Simulation summary

1. tetragonal Mg-Ta-Rh compound MgTaRh₂ (I4/mmm): PET-OMat-S (machine-learned potential) formation energy from the elements -0.57 eV per atom
2. orthorhombic beryllium zinc sulfide (BeZn₂S₃) (Imm2): GGA-PBEsol atomic volume 17.4 A^3/atom
3. monoclinic AgCuGa₂Te₂S₂ (C2): GGA-PBEsol polycrystalline shear wave velocity 2.059 km s⁻¹, Debye temperature from elastic constants 240.1 K
4. cubic hafnium vanadium carbide (Hf₃VC₄) (Pm3̄m): HSE VRH Poisson's ratio 0.192, longitudinal sound speed in the polycrystalline material 6.798 km s⁻¹, polycrystalline shear wave velocity 4.198 km s⁻¹, Debye temperature from elastic constants 608.8 K